Rb4TlBr5 in I4
functional: LDA
remark: doubtful: it includes the strain energy of another functional's geometry
formation enthalpy: -1.78 eV per atom

CdIn2Se4 in I422
functional: PET-OMat-S (machine-learned potential)
formation enthalpy: -0.35 eV per atom

Cu2HgSnSeTe3 in Cm
functional: SG4
formation enthalpy: -0.13 eV per atom

ZrAu in P4/nmm
functional: LDA
formation enthalpy: -0.62 eV per atom

Li2AgSO4F in #111
functional: SevenNet-l3i5 (machine-learned potential)
formation enthalpy: -1.62 eV per atom

Ca2AuNi2 in Immm
functional: PET-OMat-S (machine-learned potential)
formation enthalpy: -0.38 eV per atom

Ca2Os2SiGeC in Cm
functional: r2SCAN+SOC
formation enthalpy: -0.54 eV per atom

La2AgCuSi2 in #187
functional: PET-OMat-S (machine-learned potential)
formation enthalpy: -0.58 eV per atom

BaSr2MgTe4 in P2/m
functional: GGA-PBEsol
formation enthalpy: -1.45 eV per atom

Cd3Sb2S4Te2 in #166
functional: rVV10
formation enthalpy: -0.44 eV per atom

CsKOsO4 in #82
functional: GGA-PBEsol
formation enthalpy: -1.40 eV per atom

Ru3AuAl4 in #47
functional: TM
remark: doubtful: it includes the strain energy of another functional's geometry
formation enthalpy: -0.65 eV per atom